Computed values

When Sr2Ir3InSn4 in No. 115 is calculated with r2SCAN meta-GGA, the closest Ir–Sn contact distance is 2.62 Å, the closest In–Sn contact distance is 2.82 Å and the closest Sr–Sn contact distance is 3.45 Å.
When HfPdCuZn in No. 216 is calculated with r2SCAN meta-GGA, the closest Hf–Cu contact distance is 2.71 Å, the closest Hf–Pd contact distance is 2.71 Å and the closest Pd–Zn contact distance is 2.71 Å.
When hydrochlorothiazide form I (C7H8ClN3O4S2) is calculated with r2SCAN+rVV10, the closest H–N contact distance is 1.01 Å, the closest C–H contact distance is 1.08 Å, the closest C–N contact distance is 1.34 Å, the shortest C–C bond length is 1.37 Å, the closest O–S contact distance is 1.43 Å and the closest C–Cl contact distance is 1.73 Å.
We ran r2SCAN+U on chromium vanadate (CrVO4) in No. 74 and found that its closest V–O contact distance is 1.69 Å and its closest Cr–O contact distance is 1.97 Å.
We ran r2SCAN+rVV10 on Fr2BiCuCl6 in No. 225 and found that its closest Cu–Cl contact distance is 2.51 Å, its closest Bi–Cl contact distance is 2.73 Å and its closest Fr–Cl contact distance is 3.70 Å.
We ran r2SCAN+rVV10 on C18H14O4S3 in No. 4 and found that its closest C–H contact distance is 1.08 Å, its shortest C–C bond length is 1.33 Å, its closest O–S contact distance is 1.45 Å and its closest C–S contact distance is 1.70 Å.
We ran r2SCAN meta-GGA on Ce2NbWN6 in P21/c and found that its closest W–N contact distance is 2.01 Å, its closest Nb–N contact distance is 2.07 Å and its closest Ce–N contact distance is 2.35 Å.
We ran r2SCAN meta-GGA on Zr6AgTe2 in P-62m and found that its closest Zr–Ag contact distance is 2.74 Å and its closest Zr–Te contact distance is 2.95 Å.